Simulation summary

- fluorite CeO2: optB88-vdW ΔHf -3.70 eV/atom [measured: formation enthalpy = -1082.8 kJ/mol (298 K)]
- Ba2B10O17 in P-1: r²SCAN ΔHf -2.76 eV/atom
- Rb2ZrF6 in P-3m1: r²SCAN+rVV10 ΔHf -3.71 eV/atom
- LuCd4O(BO3)3 in Cm: MS2 ΔHf -2.04 eV/atom